DFT results

r2SCAN predicts that Ge2ZrTiO6 (#225) has a volume of 12.6 Å³ per atom.